First-principles data

DFT (r2SCAN) gives Al$_2$As$_3$Ga in Pmn2$_1$, No. 31 a formation energy from the elements of -0.57 eV per atom.

N12 predicts that C$_4$VWZr$_2$ in R3m, No. 160 (remark: doubtful: it includes the strain energy of another functional's geometry) has a formation energy from the elements of -0.46 eV per atom.

DFT-LDA predicts that L21 AlNi$_2$V (remark: doubtful: it includes the strain energy of another functional's geometry) has a formation energy from the elements of -0.40 eV per atom.

DFT (PBEsol) predicts that AuCaInMg in Cmc2$_1$, No. 36 has a formation energy from the elements of -0.59 eV per atom.

r2SCAN+D3(BJ) predicts that BiSb2GaTe6 in Cm has a formation energy from the elements of -0.18 eV per atom.

SevenNet-l3i5 (machine-learned potential) gives Fe$_{13}$Si$_2$ in C2/m, No. 12 a formation energy from the elements of -0.21 eV per atom.

DFT (PBEsol) gives Al$_4$Cu$_3$Mn in P4/mmm, No. 123 a formation energy from the elements of -0.21 eV per atom.

BEEF-vdW gives Pt$_8$Ta in I4/mmm, No. 139 (remark: doubtful: it includes the strain energy of another functional's geometry) a formation energy from the elements of -0.38 eV per atom.

PET-MAD-S 1.6 (machine-learned potential) gives orthorhombic FrZnI3 in Cmc2_1 (remark: doubtful: it relaxed to a cell whose proportions differ from the given one's by over 8%) a formation energy from the elements of -1.29 eV per atom.

vdW-DF-cx predicts that tristrontium silicate in P4/ncc, No. 130 (remark: doubtful: it includes the strain energy of another functional's geometry) has a formation energy from the elements of -3.32 eV per atom.

rev-vdW-DF2 predicts that CuBr2 in C2/m has a formation energy from the elements of -0.51 eV per atom. Experiment gives it a formation enthalpy of -142 kJ/mol (monoclinic).

DFT (r2SCAN) predicts that AlGa$_4$La in Cmcm, No. 63 has a formation energy from the elements of -0.36 eV per atom.